Calculated properties

* rhombohedral Au6Ga (#148): r²SCAN (remark: elastically unstable) crystal density 17 g cm⁻³
* tetragonal Y2Ni4PtAs3 (#115): r²SCAN crystal density 8.71 g cm⁻³
* K3NpF8 (I4/mmm): r²SCAN crystal density 4.13 g cm⁻³
* cubic LaAg4Sn (#216): r²SCAN (remark: elastically unstable) crystal density 8.85 g cm⁻³
* orthorhombic Ba2InAsS5 (#36): r2SCAN+rVV10 crystal density 4.48 g cm⁻³
* LaAl5 (Cmmm): r²SCAN crystal density 3.78 g cm⁻³
* MnSnGeO5 (C2/c): r2SCAN+U crystal density 5.51 g cm⁻³
* rhombohedral CuAu3Te2 (#166): r2SCAN+rVV10 crystal density 9.38 g cm⁻³
* cubic Ba2RhPdZn6 (#225): r²SCAN crystal density 6.28 g cm⁻³
* orthorhombic Rb2VO(P2O7) (#62): r2SCAN+U crystal density 3.19 g cm⁻³
* orthorhombic Ba2AuF6 (#64): r²SCAN crystal density 6.38 g cm⁻³
* Y3Ir2Pd (P4/mmm): r²SCAN crystal density 10.3 g cm⁻³
* tetragonal Hf2MoFe5B2 (#127): r²SCAN crystal density 10.8 g cm⁻³
* Chevrel-phase TlMo6S8: r²SCAN crystal density 5.86 g cm⁻³
* monoclinic BaCaGeSe4 (#11): r2SCAN+rVV10 crystal density 4.73 g cm⁻³
* monoclinic Ba2Ni(PO4)2 (#14): r2SCAN+U crystal density 4.59 g cm⁻³